DFT-r2SCAN run on ordered CaIrGa₀.₅Al₀.₅ [No. 15], (001) surface, thickness t = 6.2 Å finished: specific surface energy = 1.19 J/m2
SCAN+rVV10 run on HfTa2MoC3 [R3m], (11-20) surface, 7.8 Å film (remark: doubtful: it includes the strain energy of another functional's geometry) finished: specific surface energy = 3.63 J/m2
BEEF-vdW run on BaPdSn₃ [No. 107], (100) surface, thickness t = 4.9 Å (remark: doubtful: it includes the strain energy of another functional's geometry) finished: specific surface energy = 0.56 J/m2
r2SCAN+D3(BJ)-ATM run on InGa3PAs3 [P1], (010) surface, 6.0 Å film finished: specific surface energy = 0.83 J/m2
DFT (LDA) run on ordered Ga₀.₅Al₀.₅Bi [No. 122], (110) surface, thickness t = 9.0 Å (remark: doubtful: it includes the strain energy of another functional's geometry) finished: specific surface energy = 0.54 J/m2
DFT-PBEsol run on KScSeTe [R3m], (11-20) surface, 8.2 Å film finished: specific surface energy = 0.44 J/m2
DFT-HSE06 run on MgLa2 [Cmcm], (001) surface, 11.4 Å film (remark: doubtful: it includes the strain energy of another functional's geometry) finished: specific surface energy = 0.78 J/m2
DFT-HSE06 run on V3Mo [Fm-3m], (110) surface, 4.2 Å film (remark: doubtful: it includes the strain energy of another functional's geometry) finished: specific surface energy = 2.86 J/m2
DFT (LDA) run on NbMnFeAl [No. 216], (110) surface, thickness t = 10.4 Å (remark: doubtful: it includes the strain energy of another functional's geometry) finished: specific surface energy = 2.76 J/m2
DFT-PBEsol run on Pd4BiAs3 [Imm2], (010) surface, 6.0 Å film finished: specific surface energy = 1.23 J/m2
DFT-PBEsol run on SrAu₂Zn₂ [No. 139], (100) surface, thickness t = 4.2 Å finished: specific surface energy = 0.90 J/m2
HISS run on FeCo₃ [No. 166], (112̄0) surface, thickness t = 4.9 Å (remark: doubtful: it includes the strain energy of another functional's geometry) finished: specific surface energy = 1.98 J/m2
r2SCAN+SOC run on PtCu₄ [No. 139], (110) surface, thickness t = 7.7 Å (remark: doubtful: it includes the strain energy of another functional's geometry) finished: specific surface energy = 1.82 J/m2
DFT-r2SCAN run on Cu3Au-type MnNi₃, (311) surface, thickness t = 6.3 Å finished: specific surface energy = 2.54 J/m2
r2SCAN+SOC run on Nb₄O₅ [No. 137], (001) surface, thickness t = 4.8 Å (remark: doubtful: it includes the strain energy of another functional's geometry) finished: specific surface energy = 2.20 J/m2
DFT-PBEsol run on NaAlSe₂ [No. 15], (010) surface, thickness t = 4.4 Å finished: specific surface energy = 0.15 J/m2
PET-OMat-S (machine-learned potential) run on YPd3Au4 [Immm], (100) surface, 9.9 Å film finished: specific surface energy = 1.17 J/m2
r2SCAN+SOC run on Cs₄RbCuSb₂ [No. 166], (101̄0) surface, thickness t = 9.1 Å (remark: doubtful: it includes the strain energy of another functional's geometry) finished: specific surface energy = 0.25 J/m2
vdW-DF-cx run on CaHf₂Ir₂ [No. 139], (100) surface, thickness t = 8.8 Å (remark: doubtful: it includes the strain energy of another functional's geometry) finished: specific surface energy = 1.95 J/m2
PET-OMat-S (machine-learned potential) run on Ti2CoZn [P4/mmm], (110) surface, 10.6 Å film finished: specific surface energy = 1.63 J/m2
DFT-r2SCAN run on ordered Sr₀.₅Ca₀.₅TiO₃ [No. 121], (100) surface, thickness t = 5.4 Å finished: specific surface energy = 1.02 J/m2
PET-OMat-S (machine-learned potential) run on Fe₃Pt₂Ni [No. 123], (110) surface, thickness t = 5.6 Å finished: specific surface energy = 2.21 J/m2
DFT-r2SCAN run on Ta₄W₅ [No. 139], (101) surface, thickness t = 12.1 Å finished: specific surface energy = 3.55 J/m2
DFT (LDA) run on Zr6ZnSb2 [P-62m], (10-10) surface, 13.2 Å film (remark: doubtful: it includes the strain energy of another functional's geometry) finished: specific surface energy = 1.78 J/m2
DFT-r2SCAN run on rutile-type IrO₂, (100) surface, thickness t = 11.2 Å (remark: doubtful: it includes the strain energy of another functional's geometry) finished: specific surface energy = 2.35 J/m2
MACE-MPA-0 (machine-learned potential) run on VFeSb [No. 194], (112̄0) surface, thickness t = 4.3 Å finished: specific surface energy = 0.57 J/m2
PET-OMat-S (machine-learned potential) run on Tl2ZnSiTe4 [I-42m], (100) surface, 4.2 Å film finished: specific surface energy = 0.15 J/m2
DFT-HSE06 run on Tl2ReCl6 [Fm-3m], (111) surface, 11.2 Å film (remark: not the ground state) finished: specific surface energy = 0.04 J/m2
MACE-MPA-0 (machine-learned potential) run on RhCo [No. 141], (110) surface, thickness t = 7.7 Å finished: specific surface energy = 2.38 J/m2
PET-OMat-S (machine-learned potential) run on LaPdIn₄ [No. 63], (110) surface, thickness t = 4.4 Å finished: specific surface energy = 0.74 J/m2
DFT-PBEsol run on NbW [No. 227], (111) surface, thickness t = 14.8 Å finished: specific surface energy = 3.22 J/m2
DFT-r2SCAN run on BaAgGaGe₂ [No. 119], (100) surface, thickness t = 9.2 Å finished: specific surface energy = 0.66 J/m2